DFT results

At the ωB97M-V//r2SCAN+rVV10 level, the reaction N-H* + hexyne → N-(hexyne·H)* (hexyne = 3-hexyne) on amorphous Si3N4 with surface densities of 4.3 NH2 and 4.3 NH per nm² (surface cell area 1.16 nm²) (remark: r2SCAN+rVV10 missed its lab check on barriers; its edge-sharing tetrahedra may be unusually reactive; one patch of a glass that a learned potential made; the slab has a lower form) shows an energy barrier with respect to the adsorbed state of 2.16 eV and a transition-state energy relative to the separated reactants of 1.34 eV.